Simulation summary

With r²SCAN+rVV10, we obtain for the point defect Mn_W in 2H-tungsten(IV) selenide a nearest-neighbour Mn–Se distance, charge state 0 of 2.43 angstrom, a Mn off-site displacement, q = 0 of 0.08 angstrom, a nearest-neighbour Mn–Se distance, charge state -1 of 2.43 angstrom, a Mn off-site displacement, q = -1 of 0.12 angstrom, a nearest-neighbour Mn–Se distance, charge state -2 of 2.42 angstrom and a Mn off-site displacement, q = -2 of 0.25 angstrom.